DFT results

compound & space group & case & method & remark & result \\
\hline
Sr2Zn3O5 & Immm & holes & r2SCAN+SOC & The undoped crystal's own electrons and holes change the coefficient by 10 μV/K or more up to 10¹⁸ per cm³ at 900 K, and the second set's often at heavier doping and lower temperature too. Those values hang on the gap, and on giving electrons and holes the same relaxation time. r2SCAN usually makes a gap too narrow. HSE06 gives these bands a gap of 2.01 eV & Seebeck coefficient at 300 K (doping 1e+18 per cm³) 636 μV/K; Seebeck coefficient at 300 K (doping 1e+19 per cm³) 438 μV/K; Seebeck coefficient at 300 K (doping 1e+20 per cm³) 240 μV/K; Seebeck coefficient at 300 K (doping 1e+21 per cm³) 61 μV/K \\
LaYZn2As2O2 & P4mm & - & r2SCAN+SOC & The undoped crystal's own electrons and holes change the coefficient by 10 μV/K or more up to 10¹⁸ per cm³ at 900 K, and the second set's often at heavier doping and lower temperature too. Those values hang on the gap, and on giving electrons and holes the same relaxation time. r2SCAN usually makes a gap too narrow. HSE06 gives these bands a gap of 1.48 eV & undoped conductivity over relaxation time (a, 600 K) 0.00024 ×10¹⁸ per Ω m s; undoped conductivity over relaxation time (a, 900 K) 0.015 ×10¹⁸ per Ω m s; undoped conductivity over relaxation time (c, 600 K) 3.4e-05 ×10¹⁸ per Ω m s; undoped conductivity over relaxation time (c, 900 K) 0.0019 ×10¹⁸ per Ω m s \\